DFT results

With ωB97M-V//ωB97X-D3(BJ), we obtain for the gas-phase ion-pair formation e⁻ + HfF4(thf) → HfF3(thf)⁺ + F⁻ + e⁻ (thf: tetrahydrofuran) (remark: not checked against measurements) a thermochemical threshold Eth(0 K) of 9.02 eV.
With CCSD(T)//ωB97X-D3(BJ), we obtain for the gas-phase dissociative ionization e⁻ + AlH3(AsH3) → AlH2(AsH3) + H⁺ + 2 e⁻ (remark: not checked against measurements) a thermochemical threshold Eth(0 K) of 17.20 eV.
Calculations on PF₂⁻ formation by electron attachment to gas-phase PF₂Cl with loss of a neutral chlorine atom with r2SCAN-D4//ωB97X-D3(BJ) (remark: not checked against measurements) yield a thermochemical threshold Eth(0 K) of 3.10 eV.
Calculations on WFCl₂⁻ formation by electron attachment to gas-phase WF₂Cl₂ with loss of a neutral fluorine atom with PBE0-D3(BJ)//ωB97X-D3(BJ) (remark: not checked against measurements; a ground state's spin is unsure) yield a thermochemical threshold Eth(0 K) of 3.46 eV.
With PBE0-D3(BJ)//ωB97X-D3(BJ), we obtain for dissociative ionization of gaseous W(C₆H₆)(CO)₂ by electron impact to give W(CO)₂ + C₆H₆⁺ + 2 e⁻ (remark: not checked against measurements) a thermochemical threshold Eth(0 K) of 12.56 eV.
With PBE0-D3(BJ)//ωB97X-D3(BJ), we obtain for the gas-phase ion-pair formation e⁻ + As(CF3) → As⁺ + CF3⁻ + e⁻ (remark: not checked against measurements; an atom's spin-orbit lowering may be too small) a thermochemical threshold Eth(0 K) of 10.62 eV.
Calculations on the gas-phase dissociative electron attachment e⁻ + Hf(SiMe3)(OMe)3 → Hf(SiMe3)(OMe)2 + OCH3⁻ with PBE0-D3(BJ)//ωB97X-D3(BJ) (remark: not checked against measurements) yield a thermochemical threshold Eth(0 K) of 3.93 eV.
With PBE0-D3(BJ)//ωB97X-D3(BJ), we obtain for electron-attachment-induced NH₂ loss from gas-phase SiH₃(NH₂) giving SiH₃⁻ (remark: not checked against measurements) a thermochemical threshold Eth(0 K) of 2.86 eV.
Calculations on the gas-phase dissociative electron attachment e⁻ + InF3(NCMe) → InF2(NCMe)⁻ (as loosely held pieces) + F (NCMe: acetonitrile) with r2SCAN-D4//ωB97X-D3(BJ) (remark: not checked against measurements) yield a thermochemical threshold Eth(0 K) of 1.66 eV.
Calculations on the gas-phase dissociative electron attachment e⁻ + InMeF(dmp) → InMeF⁻ + dmp (dmp: 3-dimethylaminopropyl) with ωB97M-V//ωB97X-D3(BJ) (remark: not checked against measurements) yield a thermochemical threshold Eth(0 K) of 1.47 eV.
With PBE0-D3(BJ)//ωB97X-D3(BJ), we obtain for dissociative ionization of gaseous SnF₃Br into SnF₃ + Br⁺ + 2 e⁻ by electron impact (remark: not checked against measurements) a thermochemical threshold Eth(0 K) of 14.76 eV.
Calculations on the gas-phase dissociative ionization e⁻ + Si(iBu)Cl3 → SiCl3 + iBu⁺ (rearranged) + 2 e⁻ with r2SCAN-D4//ωB97X-D3(BJ) (remark: not checked against measurements) yield a thermochemical threshold Eth(0 K) of 10.00 eV.
Calculations on the gas-phase dissociative electron attachment e⁻ + TaO(NH2)3 → Ta(NH2)3 + O⁻ with B2GP-PLYP-D3(BJ)//ωB97X-D3(BJ) (remark: not checked against measurements) yield a thermochemical threshold Eth(0 K) of 7.15 eV.
With B2GP-PLYP-D3(BJ)//ωB97X-D3(BJ), we obtain for the gas-phase dissociative ionization e⁻ + SiBr(OMe) → SiBr⁺ + OCH3 + 2 e⁻ (remark: not checked against measurements) a thermochemical threshold Eth(0 K) of 11.98 eV.
With r2SCAN-D4//ωB97X-D3(BJ), we obtain for the gas-phase dissociative electron attachment e⁻ + ZnEt(NHMe) → ZnEt + NHMe⁻ (remark: not checked against measurements) a thermochemical threshold Eth(0 K) of 2.71 eV.
With ωB97M-V//ωB97X-D3(BJ), we obtain for dissociative ionization of gaseous Sn(SiH₃)₃ by electron impact to give Sn(SiH₃)₂ + SiH₃⁺ + 2 e⁻ (remark: not checked against measurements) a thermochemical threshold Eth(0 K) of 9.96 eV.